Task: estimate the r2SCAN ΔSCF result for a Ga atom (neighbours O at 1.84, 1.86, 1.89 and 1.95 Å; nearest metal Zn at 2.83 Å) in amorphous In-Ga-Zn oxide (In:Ga:Zn = 2:3:1) (defect-free, quenched sample 2) (remark: not checked against measurements; a learned potential made the glass).
Answer: Ga 2p XPS binding energy shift vs. the mean over Ga atoms in the defect-free film 0.50 eV

Task: estimate the r2SCAN ΔSCF result for a Ga atom (neighbours O at 1.85, 1.89, 1.91 and 2.03 Å; H at 1.69 Å; nearest metal In at 2.95 Å; 1.69 Å from the defect) at an O vacancy holding one H (charge -1; as H on metal; the missing O was bonded to 3 In and 1 Ga; nearest metals Ga at 2.0 Å, In at 2.2 Å, In at 2.3 Å, In at 2.7 Å and In at 3.0 Å) in a-InGaZnO<sub>4</sub> (low density, 5.53 g/cc) (remark: not checked against measurements; a learned potential made the glass; metals trap two of the electrons, and in HSE06 such forms are almost never as stable as charge +1; without the cell's charged background, about 0.2 eV higher per unit of positive charge).
Answer: Ga 2p XPS binding energy shift vs. the mean over Ga atoms in the defect-free film -0.32 eV

Task: estimate the LAK ΔSCF on r2SCAN geometries result for a Ga atom (neighbours O at 1.81, 1.82 and 1.90 Å; H at 1.61 Å; nearest metal Zn at 2.77 Å; 1.61 Å from the defect) at an O vacancy holding one H (charge +1; as H on metal; the missing O was bonded to 1 In, 2 Ga and 1 Zn; nearest metals Ga at 1.8 Å, Ga at 2.1 Å, In at 2.2 Å, Zn at 2.4 Å and Zn at 3.6 Å) in amorphous In-Ga-Zn-O (In:Ga:Zn = 1:2:1) (remark: not checked against measurements; a learned potential made the glass; without the cell's charged background, about 0.2 eV higher per unit of positive charge).
Answer: Ga 2p XPS binding energy shift vs. the mean over Ga atoms in the defect-free film 0.04 eV

Task: estimate the r2SCAN ΔSCF result for a vacancy of O next to a vacancy of O in beta-Ga2O3 [C2/m] (charge 0, on the O site with 3 Ga at 1.84 to 1.94 Å, atom: Ga with 3 O at 1.89 to 1.93 Å and 1 Ga at 2.49 Å, 1.6 Å from the defect) (remark: such values missed their lab check, which had only other elements).
Answer: Ga 2p core-level shift relative to the same site in the perfect crystal -0.33 eV, ΔE<sub>B</sub>(Ga 2p) relative to the perfect-crystal Ga site average -0.29 eV, Ga 2p initial-state CLS vs. the equivalent site in defect-free bulk 0.14 eV and final-state term of the Ga 2p CLS (referenced to the equivalent site in the defect-free bulk) -0.47 eV

Task: estimate the HSE06 ΔSCF on r2SCAN geometries result for a Ga atom (neighbours O at 1.85, 1.87, 1.93, 1.97 and 2.02 Å; nearest metal Ga at 2.99 Å) in amorphous In-Ga-Zn-O (In:Ga:Zn = 2:1:1) (melt-quench model no. 2, without defects) (remark: not checked against measurements; a learned potential made the glass).
Answer: Ga 2p XPS binding energy shift vs. the mean over Ga atoms in the defect-free film -0.14 eV

Task: estimate the LAK ΔSCF on r2SCAN geometries result for a Ga atom (neighbours O at 1.84, 1.86, 1.88 and 1.89 Å; nearest metal Ga at 3.10 Å) in amorphous InGaO_x (In/Ga = 1/2) (melt-quench model no. 1, without defects) (remark: not checked against measurements; a learned potential made the glass).
Answer: Ga 2p XPS binding energy shift vs. the mean over Ga atoms in the defect-free film 0.04 eV

Task: estimate the HSE06 ΔSCF on r2SCAN geometries result for a Ga atom (with a share of the trapped electrons; neighbours O at 1.85, 1.87 and 1.98 Å; nearest metal In at 2.67 Å; 4.91 Å from the defect) at an O vacancy holding one H (charge -1; as H on metal; the missing O was bonded to 3 In and 1 Ga; nearest metals Ga at 1.7 Å, In at 2.4 Å, In at 2.6 Å, In at 2.9 Å and In at 3.4 Å) in amorphous In-Ga-Zn-O (In:Ga:Zn = 3:1:1) (remark: not checked against measurements; a learned potential made the glass; it may ionize in a larger cell; metals trap two of the electrons, and in HSE06 such forms are almost never as stable as charge +1; includes a lasting rearrangement of the glass; without the cell's charged background, about 0.2 eV higher per unit of positive charge).
Answer: Ga 2p XPS binding energy shift vs. the mean over Ga atoms in the defect-free film -0.90 eV

Task: estimate the HSE06 ΔSCF on r2SCAN geometries result for a Ga atom (neighbours O at 1.81, 1.82, 1.85 and 1.91 Å; nearest metal Ga at 3.17 Å; 2.41 Å from the defect) at interstitial H (charge +1; as a hydroxyl; nearest metals Ga at 2.3 Å, Ga at 2.4 Å, Ga at 2.5 Å, In at 3.1 Å and In at 3.2 Å) in amorphous InGaO_x (In/Ga = 1/5) (remark: not checked against measurements; a learned potential made the glass; without the cell's charged background, about 0.2 eV higher per unit of positive charge).
Answer: Ga 2p XPS binding energy shift vs. the mean over Ga atoms in the defect-free film -0.01 eV

Task: estimate the HSE06 ΔSCF on r2SCAN geometries result for a Ga atom (with a share of the trapped electrons; neighbours O at 1.94 and 1.94 Å; H at 1.76 Å; nearest metal In at 2.77 Å; 1.76 Å from the defect) at an O vacancy holding one H (charge -1; as H on metal; the missing O was bonded to 3 In and 1 Ga; nearest metals In at 2.1 Å, Ga at 2.2 Å, In at 2.5 Å, In at 2.7 Å and In at 3.7 Å) in amorphous In-Ga oxide (In:Ga = 3:1) (remark: not checked against measurements; a learned potential made the glass; it may ionize in a larger cell; metals trap two of the electrons, and in HSE06 such forms are almost never as stable as charge +1; without the cell's charged background, about 0.2 eV higher per unit of positive charge).
Answer: Ga 2p XPS binding energy shift vs. the mean over Ga atoms in the defect-free film -0.63 eV

Task: estimate the HSE06 ΔSCF on r2SCAN geometries result for As on N's site next to a vacancy of N in wurtzite GaN [P63mc] (charge -1, atom: Ga with 2 N at 1.99 Å, 1 As at 2.33 Å and 1 Ga at 2.46 Å, 1.7 Å from the defect) (remark: such values missed their lab check, which had only other elements).
Answer: change in gallium 2p binding energy from its perfect-crystal value -0.95 eV

Q: What does r2SCAN ΔSCF on HSE06 geometries give for a Ga atom (bonded to 4 N at 1.94 to 1.95 Å; 6.1 Å into the GaN from the interface at the Ga face (0001) of GaN) in a stack of Al<sub>2</sub>O<sub>3</sub> layer on the (0001) surface of GaN (remark: atoms' shifts narrowly missed their lab check; one small model of the interface; the glass has partly ordered)?
A: The Ga 2p BE shift (reference: mean peak position inside the GaN) is 0.00 eV.

Task: estimate the HSE06 ΔSCF on r2SCAN geometries result for a Ga atom (with a share of the trapped electrons; neighbours O at 1.86, 1.91 and 1.93 Å; nearest metal Ga at 2.43 Å; 2.97 Å from the defect) at interstitial H (charge -1; as a hydroxyl; nearest metals Ga at 2.4 Å, In at 2.6 Å, Ga at 2.9 Å, Ga at 3.0 Å and Ga at 3.1 Å) in amorphous InGaO_x (In/Ga = 1/1) (remark: not checked against measurements; a learned potential made the glass; metals trap two of the electrons, and in HSE06 such forms are almost never as stable as charge +1; includes a lasting rearrangement of the glass; without the cell's charged background, about 0.2 eV higher per unit of positive charge).
Answer: Ga 2p XPS binding energy shift vs. the mean over Ga atoms in the defect-free film -0.38 eV